Calculated properties

CoNi3Cu6 (space group #5) was studied in HSE, where its calculated band gap equals 0.00 eV.